Computed values

| Compound | Symmetry | Case | Theory | Remark | Surface formation energy [J/m^2] |
|---|---|---|---|---|---|
| Si2CGe | P3m1 | (11-20) surface, 5.2 Å film | PET-OMat-S (machine-learned potential) | - | 0.6 |
| rhombohedral Y₂ClF (112̄0) surface | R3m, no. 160 | 7.4 Å thick film | PET-MAD-S 1.6 (machine-learned potential) | - | 0.7 |
| rhombohedral NiAl₄ (101̄1) surface | R3̄m, no. 166 | 7.3 Å thick film | DFT-LDA | doubtful: it includes the strain energy of another functional's geometry | 1.2 |
| orthorhombic TiW₂ (010) surface | Cmmm, no. 65 | 20.2 Å thick film | rev-vdW-DF2 | doubtful: it includes the strain energy of another functional's geometry | 3.0 |
| orthorhombic MoGeSi (010) surface | Fdd2, no. 43 | 4.4 Å thick film | r²SCAN | - | 1.8 |
| Sc2O3 | P-3m1 | (0001) surface, 11.1 Å film | GGA-PBEsol | - | 0.6 |
| tetragonal Lu₂Pd₂In (100) surface | P4/mbm, no. 127 | 3.8 Å thick film | PET-OMat-S (machine-learned potential) | - | 1.2 |
| rhombohedral Pb₂SeTe (112̄0) surface | R3̄m, no. 166 | 4.4 Å thick film | BLYP | - | 0.1 |
| tetragonal ScZr₂C₃ (001) surface | I4/mmm, no. 139 | 13.8 Å thick film | DFT-LDA | - | 2.0 |
| fluorite-type NiSi₂ (110) surface | - | 9.6 Å thick film | GGA-PBE | - | 1.1 |
| trigonal PtCuAl₃ (112̄0) surface | P3m1, no. 156 | 6.3 Å thick film | GGA-PBEsol | - | 1.4 |
| orthorhombic MnP (001) surface | - | 5.9 Å thick film | DFT-LDA | doubtful: it includes the strain energy of another functional's geometry | 2.5 |